half-Heusler ScRhTe
functional: LDA
calculated minimum direct band gap: 0.428 eV

HgIn4Sb4S in R3m, No. 160
functional: HSE06
mean atomic volume: 33.5 Å³/atom

CuIn2PS2 in I-4m2, No. 119
functional: PBEsol
formation energy from the elements: -0.40 eV atom⁻¹

V2Au in P-1, No. 2
functional: r2SCAN
mean atomic volume: 14.6 Å³/atom